First-principles data

intermetallic Cu$_{2}$Co$_{3}$Ni$_{3}$ (space group R$\bar{3}$m, rhombohedral), at 20 gigapascals
functional: PET-OMat-S (machine-learned potential)
volume: 10.2 Å³/atom